DFT results

crystal	space group	system	functional	remark	result
La3SbO3	C2/m	F_O center, site 4i at 0.31 0 0.59, in the growth that favours it most	r2SCAN with HSE06 band edges	-	formation energy at the VBM for charge state +1 0.07 eV; formation energy at the VBM for charge state 0 0.67 eV
Ag6Mo10O33	P-1	Nb on Mo's site, site 2i at 0.18 -0.0 0.68, in equilibrium with the phases into which the crystal would decompose	r2SCAN with HSE06 band edges	further charges may be stable	formation energy at the VBM for charge state -1 2.49 eV
Ag2GeO3	P212121	interstitial Ag, in equilibrium with the phases into which the crystal would decompose	r2SCAN with HSE06 band edges	-	formation energy at the VBM for charge state +1 0.32 eV
BiAsO4	P21/c	W_As center, in the growth that favours it most	r2SCAN with HSE06 band edges	-	formation energy at the VBM for charge state +1 -2.12 eV; formation energy at the VBM for charge state 0 1.92 eV; formation energy at the VBM for charge state -1 4.14 eV
double perovskite Ba2MgWO6	Fm-3m	La on Ba's site, in the growth that favours it most	r2SCAN with HSE06 band edges	further charges may be stable	formation energy at the VBM for charge state +1 -3.28 eV; formation energy at the VBM for charge state 0 0.38 eV
AgCd2AlO4	I-42m	Al_Cd center, in equilibrium with the phases into which the crystal would decompose	r2SCAN with HSE06 band edges	further charges may be stable	formation energy at the VBM for charge state +1 -1.04 eV; formation energy at the VBM for charge state 0 0.30 eV
scheelite-type KTcO4	-	Mo_Tc center, in the growth that favours it most	r2SCAN with HSE06 band edges	further charges may be stable	formation energy at the VBM for charge state +1 0.20 eV
Ba2SrTeO6	R-3	Ba on Sr's site, in the growth that favours it most	r2SCAN with HSE06 band edges	further charges may be stable	formation energy at the VBM for charge state +1 -0.38 eV; formation energy at the VBM for charge state 0 0.43 eV
Sr2NdTaO6	P21/c	W on Ta's site, in the growth that favours it most	r2SCAN with HSE06 band edges	further charges may be stable	formation energy at the VBM for charge state +1 -3.18 eV; formation energy at the VBM for charge state 0 0.96 eV; formation energy at the VBM for charge state -1 5.55 eV; formation energy at the VBM for charge state -2 10.60 eV; formation energy at the VBM for charge state -3 16.79 eV
HfGeO4	I41/a	Ge on Hf's site, in the growth that favours it most	r2SCAN with HSE06 band edges	further charges may be stable	formation energy at the VBM for charge state -2 10.05 eV
Al2Sn(BO3)2F2	I41/amd	V_B center, in the growth that favours it most	r2SCAN with HSE06 band edges	-	formation energy at the VBM for charge state -2 11.02 eV
BaV8O21	P-1	F_O center, site 2i at 0.32 0.69 0.74, in the growth that favours it most	r2SCAN with HSE06 band edges	further charges may be stable	formation energy at the VBM for charge state 0 -0.07 eV
CuNbO3	P21/c	W_Nb center, in the growth that favours it most	r2SCAN with HSE06 band edges	further charges may be stable	formation energy at the VBM for charge state +1 -0.37 eV; formation energy at the VBM for charge state 0 1.38 eV
karrooite (MgTi2O5)	-	O_i center, in the growth that favours it most	r2SCAN with HSE06 band edges	further charges may be stable	formation energy at the VBM for charge state +3 -0.60 eV; formation energy at the VBM for charge state +2 -0.04 eV; formation energy at the VBM for charge state +1 0.79 eV
zeta-Nb2O5	-	W_Nb center, in the growth that favours it most	r2SCAN with HSE06 band edges	further charges may be stable	formation energy at the VBM for charge state +1 -3.07 eV
spinel ZnGa2O4	-	O_i center, in the growth that favours it most	r2SCAN with HSE06 band edges	-	formation energy at the VBM for charge state +3 1.83 eV